First-principles data

crystal & space group & functional & result \\
\hline
C16H12N2S3 & P-1 & r2SCAN+rVV10 & NN C–H separation 1.08 angstrom; NN C–N separation 1.29 angstrom; shortest C–C bond length 1.39 angstrom; NN C–S separation 1.73 angstrom \\
strontium gold phosphide (Sr$_{8}$AuP$_{5}$) & I$\bar{4}$, tetragonal & r2SCAN+rVV10 & mean Bader atomic volume of strontium 20.0 Å3; mean Bader atomic volume of gold 39.3 Å3; mean Bader atomic volume of phosphorus 39.6 Å3 \\
Yb3TlN & Pm-3m & DFT-r2SCAN & NN Yb–N separation 2.40 angstrom; NN Yb–Tl separation 3.39 angstrom \\
rubidium lead chloride (RbPb$_{3}$Cl$_{7}$) & C2/m, monoclinic & DFT-HSE06 & calculated minimum direct band gap 4.29 eV; calculated fundamental gap including spin–orbit effects 3.54 eV; calculated minimum direct band gap with spin-orbit coupling 3.68 eV \\
Sr2Mg6Al3 & P-62m & DFT-r2SCAN & density of states at the Fermi level 0.57 per eV per atom \\
WMoTe$_{2}$S$_{2}$ & P$\bar{6}$m2, hexagonal & r2SCAN+rVV10 & interband imaginary permittivity ε″ at 3 eV 13; interband imaginary permittivity ε″ at 5 eV 13 \\
HfZn$_{2}$Sn intermetallic & P4/mmm, tetragonal & DFT-r2SCAN & N(E$_{F}$) including spin-orbit coupling 0.30 per eV per atom \\
PaHIBr & R3m, rhombohedral & r2SCAN+rVV10 & N(E$_{F}$) including spin-orbit coupling 0.05 per eV per atom \\